First-principles data

Within DFT (LDA), Zn$_5$S$_2$SeTe$_2$ (I$\bar{4}$m2) is found to have a directional harmonic mean hole mass ⟨1/m$_h$*⟩⁻¹ of 0.267 m₀, a G$_{Hill}$ of 26.57 GPa, a polycrystalline Young's modulus (Hill) of 71.61 GPa, an elastic tensor component C$_{11}$ of 122.1 GPa and an elastic tensor component C$_{12}$ of 45.92 GPa.

InScO3 (R32) was studied in DFT-PBEsol (remark: doubtful), where its directional harmonic mean hole mass ⟨1/m$_h$*⟩⁻¹ equals 1.391 m₀.

Al$_3$AsSb$_2$ (I$\bar{4}$m2) was studied in WC, where its directional harmonic mean hole mass ⟨1/m$_h$*⟩⁻¹ equals 0.176 m₀.

Sn$_2$Ge$_2$SeTe$_3$ (Cm) (-1% uniaxial strain along [001]) was studied in revPBE, where its directional harmonic mean hole mass ⟨1/m$_h$*⟩⁻¹ equals 0.390 m₀.